Calculated properties

compound & space group & case & theory & remark & result \\
\hline
amorphous InGaZnO_x (In/Ga/Zn molar ratio 2/1/1) & - & Ga atom (bonded to 5 O; to 4 O without the defect; 2.64 Å from the defect) at interstitial H (charge -1; as a hydroxyl; nearest metals Ga at 2.5 Å, Ga at 2.6 Å, In at 2.8 Å, Ga at 3.1 Å and Ga at 3.1 Å) & HSE06 on r2SCAN geometries & such values missed their lab check; a learned potential made the glass; it may ionize in a larger cell; metals trap two of the electrons, and in HSE06 such forms are almost never as stable as charge +1; includes a lasting rearrangement of the glass & C_Q(⁷¹Ga) -25.9 MHz \\
Ir & Fm-3m & Mo on Ir's site at the 1/2⟨110⟩ edge dislocation, Burgers vector 1/2⟨110⟩, line along ⟨112⟩, glide plane (111), one defect per 9.4 Å of line & PBEsol & the same calculation in r2SCAN missed its lab check in other metals & defect–dislocation interaction energy, with attraction counted as positive 0.39 eV \\
alpha-quartz silica & P3221 & Ge–F defect pair (Ge_Si–F_i), charge 0, spin 1/2, about C1 symmetry, nucleus: Si with 4 O at 1.60 to 1.67 Å, 1.67 Å from the atom with the most spin & DD-PBE0 on HSE06 geometries & HSE06, which gave the structure, may spread the hole too far & atomic spin population (Voronoi partitioning) -0.006 electrons \\
polar o-ZrO2 with 6.25% of the cations replaced by Al and 1.56% of the O sites left vacant as compensation & - & clamped to the polar phase's (001) plane at +1% biaxial strain, in its own lowest orientation, one quasi-random Zr30Al2O63 cell & r2SCAN & not checked against measurements & energy relative to the polar orthorhombic Pca2_1 film -4.4 meV per formula unit \\
ZrO2 & P42/nmc & C on O's site & HSE06 & an unsure finite-size correction; the host's gap may be too narrow & (6+/2-) thermodynamic transition level above the valence band edge 3.47 eV; (6+/2-) thermodynamic transition level below the conduction band edge 2.27 eV \\
clean TiN(100) surface & - & etch step Cl2(g) → 2 Cl (each on 1 Ti) (Cl2 breaking its Cl-Cl bond), 1.16 nm² cell & r2SCAN+rVV10 & not checked against measurements & energy of reaction, separated reactants to product -5.49 eV \\
orthorhombic disilicon dinitride oxide & Cmc21 & interstitial B atom & r2SCAN & - & Bader charge of the B atom in charge state +3 2.36 e; Bader charge of the B atom in charge state +2 1.61 e; Bader charge of the B atom in charge state +1 0.78 e; Bader charge of the B atom in charge state 0 0.04 e; Bader charge of the B atom in charge state -1 -0.32 e; Bader charge of the B atom in charge state -2 -0.86 e \\
amorphous Al2O3 with 7.2 OH per nm² & - & reaction O-H* + MoO2Cl2 → O-MoO2Cl* + HCl at a full inhibitor layer of aniline (bound by aniline + OH* → C6H6N* + H2O; 4.5 per nm²), less one molecule per cell,, 1.11 nm² cell, gas at 10 Pa & transition-state theory on HSE06-D3(BJ)//r2SCAN+rVV10 & not checked against measurements; from a constrained structure, not a true saddle; one patch of a glass that a learned potential made; the slab has a lower form; with estimated vibrations & activation energy for reaction out of the adsorbed state from the Arrhenius equation at 400 °C 0.79 eV; base-10 logarithm of the unimolecular rate constant from the adsorbed state in s⁻¹ at 400 °C 7.3; lg of the reactive collision probability at the surface at 400 °C -6.7 \\
gaseous SnMe2(OH) & - & name: hydroxodimethyltin & binary-encounter-Bethe (BEB) theory on Hartree-Fock orbitals with an ωB97M-V threshold & not checked against measurements & Maxwellian electron-impact ionization rate coefficient at T_e = 2 eV 5.3e-16 m³/s; Maxwellian electron-impact ionization rate coefficient at T_e = 3 eV 3.2e-15 m³/s; Maxwellian electron-impact ionization rate coefficient at T_e = 5 eV 1.8e-14 m³/s; Maxwellian electron-impact ionization rate coefficient at T_e = 10 eV 8.4e-14 m³/s \\
gaseous Cu(O2CH)2⁻ & - & singlet, rearranged, anion of: bis(formato)copper & ωB97X-D3(BJ) & - & minimum interatomic separation between Cu and O 1.881 Å \\
tetragonal tetraberyllium boride & P4/nmm & r2SCAN structure & r2SCAN + Boltzmann transport with a constant mean free path & this method missed its lab check; so anisotropic that a polycrystal's value can lie far from the mean & apparent charge-carrier density from the modulus of the mean Hall constant at 295 K 8.92 ×10²² cm⁻³; Hall-effect mobility at 295 K per nm of carrier mean free path 0.496 cm2/V·s \\
adsorbate-free α-Fe2O3(01-12) & - & reaction Fe* + 3 Hacac(g) → Fe vacancy holding 3 H + Fe(acac)3(g) at a top Fe atom (originally bonded to 5 O), 1.35 nm² cell & RPBE//r2SCAN+rVV10 & r2SCAN+rVV10 missed its lab check on which materials etch; another spin state is close in energy & energy of the overall reaction per atom removed -0.40 eV \\